Calculated properties

At the rev-vdW-DF2 level, SiHOCH3* → CH3O* + SiH* on the Si-terminated ZrSi2(021) surface (c < a < b) shows a length of the breaking O-Si bond in the transition state of 2.25 Å, a TS imaginary mode frequency with a frozen slab (absolute value) of 193 1/cm, a transition-state net Bader charge of the adsorbate of -0.65 e and a zero-point energy contribution to the forward activation barrier of -0.05 eV.
According to rev-vdW-DF2, the SiIOC(CH3)(CHC(CH3)(O))* → acac* + SiI* step on NiSi(010) (Ni/Si termination, axes b < a < c) (acac: acetylacetonate) has a length of the breaking O-Si bond in the transition state of 2.33 Å, a TS imaginary mode frequency with a frozen slab (absolute value) of 15 1/cm, a transition-state net Bader charge of the adsorbate of -1.94 e and a zero-point energy contribution to the forward activation barrier of 0.00 eV.
According to rev-vdW-DF2, the reaction SiCl2OC(CH3)(CHC(CH3)(O))* → acac* + SiCl2* on Sc/Si-terminated ScSi(010) (axes c < a < b) (acac: acetylacetonate) (remark: the barrier may be too low, as DFT didn't follow the whole path) has a length of the breaking O-Si bond in the transition state of 2.31 Å, a TS imaginary mode frequency with a frozen slab (absolute value) of 92 1/cm, a transition-state net Bader charge of the adsorbate of -2.04 e and a zero-point energy contribution to the forward activation barrier of -0.04 eV.